When orthorhombic Mo2VReS8 (Pmm2) ((010) plane strained biaxially by +2.4%) is calculated with r²SCAN+D3(BJ), the D(E) averaged from about 0.4 eV below to about 0.4 eV above EF is 0.353 states/eV per atom, the energy difference ΔE with respect to the unstrained lattice is 14.63 meV atom⁻¹ and the average in-plane stress (σxx + σyy)/2 (tensile > 0) is 5.690 GPa.
We ran PBE+D3(BJ) on tetragonal CdHgSnTe4 (I-4) (remark: doubtful: it includes the strain energy of another functional's geometry) and found that its formation energy from the elements is -0.18 eV/atom.
We ran DFT (PBEsol) on monoclinic Li2Pt7Pd7 (C2) ((001) plane strained biaxially by +1%) and found that its cell volume per atom is 14.5 Å³ per atom.
We ran DFT (PBE) on tetragonal TaIr (P4/mmm) and found that its calculated density is 19.21 g/cm3, its mean nearest-neighbour distance is 2.813 Å, its unit-cell parameter a is 2.887 Å, its c lattice constant is 3.870 Å and its average distance from the Ir site to its 14 nearest neighbors is 2.985 Å.